Calculated properties

## zinc-blende SiGe (F-43m)
SCAN results
ΔE relative to I-4m2: -385.3 meV atom⁻¹

## HfZrO4 (Cmmm)
SevenNet-l3i5 (machine-learned potential) results
ΔE relative to I-4m2: 32.39 meV atom⁻¹

## SiIn (F-43m)
PET-OMAD-S (machine-learned potential) results
ΔE relative to I-4m2: 133.2 meV atom⁻¹

## stishovite (SiO2) (P42/mnm)
PBE results
remark: doubtful: it includes the strain energy of another functional's geometry
ΔE relative to I-4m2: 92.15 meV atom⁻¹

## β-quartz GeO2
r2SCAN results
remark: doubtful: it includes the strain energy of another functional's geometry
ΔE relative to I-4m2: 52.83 meV atom⁻¹

## SnGe (P63mc)
PBEsol results
ΔE relative to I-4m2: -57.36 meV atom⁻¹

## SiGa (Fm-3m)
PBE results
remark: doubtful: it includes the strain energy of another functional's geometry
ΔE relative to I-4m2: 45.17 meV atom⁻¹

## GeSb2Se4 (R3m)
PET-OMAD-S (machine-learned potential) results
remark: doubtful: it includes the strain energy of another functional's geometry
ΔE relative to I-4m2: -73.96 meV atom⁻¹

## SnSi2 (P6/mmm)
LAK results
remark: doubtful: it includes the strain energy of another functional's geometry
ΔE relative to I-4m2: 615.4 meV atom⁻¹

## SiSn (P63mc)
PBEsol results
ΔE relative to I-4m2: -121.5 meV atom⁻¹

## SiPb (P63/mmc)
PET-OMAD-S (machine-learned potential) results
ΔE relative to I-4m2: 35.79 meV atom⁻¹